DFT results

Within DFT-PBEsol, Sr2N2Cl (space group C2/c) (at the lattice parameters of Ba2N2Cl) is found to have an average nearest-neighbor distance ⟨d_NN⟩ of 2.110 angstrom and an average Sr-site bond length (5 nearest neighbors) of 2.688 angstrom.

Within hybrid DFT (HSE06), Hf2NbV5S12 (space group P1) (+3.6% biaxial strain in the (001) plane, other dimensions held) is found to have an average nearest-neighbor distance ⟨d_NN⟩ of 2.353 angstrom, a d_min(Nb–first shell) of 2.396 angstrom and a distance from niobium to the furthest atom in its first coordination sphere of 2.898 angstrom.

CsRbZn2Sb2 (space group P-3m1) (at the lattice parameters of CsRbZn2As2) was studied in DFT (r2SCAN), where its average nearest-neighbor distance ⟨d_NN⟩ equals 2.881 angstrom and its average Sb-site bond length (3 nearest neighbors) equals 2.449 angstrom.

LuCN2F (space group Cmcm) (on the lattice of LaCN2F) was studied in DFT (r2SCAN), where its average nearest-neighbor distance ⟨d_NN⟩ equals 1.687 angstrom and its average Lu-site bond length (9 nearest neighbors) equals 2.615 angstrom.

BaSbO3 (space group C2/m) (at the lattice parameters of BaBiO3) was studied in DFT (r2SCAN), where its average nearest-neighbor distance ⟨d_NN⟩ equals 2.251 angstrom and its average Sb-site bond length (6 nearest neighbors) equals 2.186 angstrom.

Within DFT (r2SCAN), TiRhCuGa (space group F-43m) (+2.4% biaxial (111) strain at constant perpendicular cell length) is found to have an average nearest-neighbor distance ⟨d_NN⟩ of 2.601 angstrom, a d_min(Ga–first shell) of 2.589 angstrom and a distance from gallium to the furthest atom in its first coordination sphere of 2.682 angstrom.

Within DFT (r2SCAN), Ta2VCN2 (space group Cm) (at the lattice parameters of Ta2NbCN2) is found to have an average nearest-neighbor distance ⟨d_NN⟩ of 2.191 angstrom and an average V-site bond length (6 nearest neighbors) of 2.219 angstrom.

Within DFT-PBEsol, CsK2Ag2H5 (space group C2/m) (at the lattice parameters of CsK2Na2H5) is found to have an average nearest-neighbor distance ⟨d_NN⟩ of 2.086 angstrom and an average Ag-site bond length (5 nearest neighbors) of 2.153 angstrom.

Y6Mg2AlIn3 (space group I4mm) (at the lattice parameters of Y6Zn2AlIn3) was studied in DFT (r2SCAN), where its average nearest-neighbor distance ⟨d_NN⟩ equals 3.160 angstrom and its average Mg-site bond length (8 nearest neighbors) equals 3.178 angstrom.

Within DFT (r2SCAN), Cu2ZnSnS4 (space group I-42m) (+2.25% strain along the [100] axis, no transverse cell relaxation) is found to have an average nearest-neighbor distance ⟨d_NN⟩ of 2.338 angstrom, a d_min(S–first shell) of 2.313 angstrom and a distance from sulfur to the furthest atom in its first coordination sphere of 2.454 angstrom.

Rh6CuNiAl4 (space group I4/mmm) (-2.25% biaxial (100) strain at constant perpendicular cell length) was studied in DFT (r2SCAN), where its average nearest-neighbor distance ⟨d_NN⟩ equals 2.492 angstrom, its d_min(Cu–first shell) equals 2.509 angstrom and its distance from copper to the furthest atom in its first coordination sphere equals 2.935 angstrom.

TaPdCu (space group P-6m2) (at the lattice parameters of TaNiCu) was studied in DFT (r2SCAN), where its average nearest-neighbor distance ⟨d_NN⟩ equals 2.476 angstrom and its average Pd-site bond length (11 nearest neighbors) equals 2.625 angstrom.

Within DFT (r2SCAN), PdF3 (space group R-3c) (+5.4% shear, axes [1-100] and [11-20]) is found to have an average nearest-neighbor distance ⟨d_NN⟩ of 2.002 angstrom, a d_min(Pd–first shell) of 1.994 angstrom and a distance from palladium to the furthest atom in its first coordination sphere of 2.020 angstrom.

Within DFT (r2SCAN), In2Ge2O7 (space group C2/m) (at the lattice parameters of Y2Ge2O7) is found to have an average nearest-neighbor distance ⟨d_NN⟩ of 1.850 angstrom and an average In-site bond length (6 nearest neighbors) of 2.251 angstrom.

Ga2AlAs3 (space group I-4m2) (+2% biaxial (001) strain at constant perpendicular cell length) was studied in DFT (r2SCAN), where its average nearest-neighbor distance ⟨d_NN⟩ equals 2.486 angstrom, its d_min(As–first shell) equals 2.485 angstrom and its distance from arsenic to the furthest atom in its first coordination sphere equals 2.492 angstrom.

Within DFT (r2SCAN), ScRhPdCd (space group F-43m) (at the lattice parameters of ScRhNiCd) is found to have an average nearest-neighbor distance ⟨d_NN⟩ of 2.730 angstrom and an average Pd-site bond length (8 nearest neighbors) of 2.730 angstrom.

Sc2In3AlN6 (space group Cmmm) (at the lattice parameters of Sc2Ga3AlN6) was studied in hybrid DFT (HSE06), where its average nearest-neighbor distance ⟨d_NN⟩ equals 2.073 angstrom and its average In-site bond length (6 nearest neighbors) equals 2.182 angstrom.

Within DFT (r2SCAN), ordered Al0.5In0.5Pt (space group Cmcm) (at the lattice parameters of MgPt2In) is found to have an average nearest-neighbor distance ⟨d_NN⟩ of 2.695 angstrom and an average Al-site bond length (12 nearest neighbors) of 2.885 angstrom.

Within DFT (r2SCAN), BaCuSn3 (space group I4mm) (+1% biaxial (100) strain at constant perpendicular cell length) is found to have an average nearest-neighbor distance ⟨d_NN⟩ of 2.884 angstrom, a d_min(Ba–first shell) of 3.654 angstrom and a distance from barium to the furthest atom in its first coordination sphere of 3.903 angstrom.

Within hybrid DFT (HSE06), Sr3AsSb (space group Pmmn) (at the lattice parameters of Sr3AsBi) is found to have an average nearest-neighbor distance ⟨d_NN⟩ of 3.197 angstrom and an average Sb-site bond length (8 nearest neighbors) of 3.563 angstrom.

Li6Ag2B (space group Fm-3m) (at the lattice parameters of Pd6Ag2B) was studied in DFT (r2SCAN), where its average nearest-neighbor distance ⟨d_NN⟩ equals 2.273 angstrom and its mean radius of the first coordination shell around the lithium site equals 2.104 angstrom.

Within DFT (r2SCAN), Ta (space group Im-3m) (-1.5% biaxial (111) strain at constant perpendicular cell length) is found to have an average nearest-neighbor distance ⟨d_NN⟩ of 2.826 angstrom, a d_min(Ta–first shell) of 2.826 angstrom and a distance from tantalum to the furthest atom in its first coordination sphere of 2.864 angstrom.

Within DFT (r2SCAN), V2GaC MAX phase (+3.6% strain along the [11-20] axis, no transverse cell relaxation) is found to have an average nearest-neighbor distance ⟨d_NN⟩ of 2.184 angstrom, a d_min(V–first shell) of 2.008 angstrom and a distance from vanadium to the furthest atom in its first coordination sphere of 2.038 angstrom.

Within hybrid DFT (HSE06), Sr2YNbO6 (space group C2/m) (on the lattice of Sr2ScNbO6) is found to have an average nearest-neighbor distance ⟨d_NN⟩ of 2.066 angstrom and an average Y-site bond length (6 nearest neighbors) of 2.174 angstrom.

BiVO4 (space group I41/a) (at the lattice parameters of InVO4) was studied in DFT-PBEsol, where its average nearest-neighbor distance ⟨d_NN⟩ equals 1.797 angstrom and its average Bi-site bond length (8 nearest neighbors) equals 2.305 angstrom.

Within DFT (r2SCAN), Ba2SrNb2O8 (space group R-3m) (at the lattice parameters of Ba2SrV2O8) is found to have an average nearest-neighbor distance ⟨d_NN⟩ of 1.985 angstrom and an average Nb-site bond length (4 nearest neighbors) of 1.829 angstrom.

CsAuMnTe2 (space group Cmme) (on the lattice of CsAuHgTe2) was studied in hybrid DFT (HSE06), where its average nearest-neighbor distance ⟨d_NN⟩ equals 2.930 angstrom and its average Mn-site bond length (4 nearest neighbors) equals 2.818 angstrom.

CaLaSi2 (space group Cmcm) (at the lattice parameters of BaLaSi2) was studied in DFT (r2SCAN), where its average nearest-neighbor distance ⟨d_NN⟩ equals 2.838 angstrom and its average Ca-site bond length (6 nearest neighbors) equals 3.405 angstrom.

h-BN (space group P63/mmc) (+1.5% shear, axes [0001] and [1-100]) was studied in r2SCAN+rVV10, where its average nearest-neighbor distance ⟨d_NN⟩ equals 1.444 angstrom, its d_min(N–first shell) equals 1.444 angstrom and its distance from nitrogen to the furthest atom in its first coordination sphere equals 1.444 angstrom.

MoFe5 (space group C2/m) (at the lattice parameters of MoCr5) was studied in DFT-PBEsol, where its average nearest-neighbor distance ⟨d_NN⟩ equals 2.466 angstrom and its mean radius of the first coordination shell around the iron site equals 2.633 angstrom.

Y2Ru2Zn (space group Immm) (+2.4% shear, axes [010] and [100]) was studied in DFT (r2SCAN), where its average nearest-neighbor distance ⟨d_NN⟩ equals 2.675 angstrom, its d_min(Zn–first shell) equals 2.620 angstrom and its distance from zinc to the furthest atom in its first coordination sphere equals 2.652 angstrom.

BaAgSn3 (space group I4mm) (at the lattice parameters of BaCuSn3) was studied in DFT (r2SCAN), where its average nearest-neighbor distance ⟨d_NN⟩ equals 2.903 angstrom and its average Ag-site bond length (5 nearest neighbors) equals 2.739 angstrom.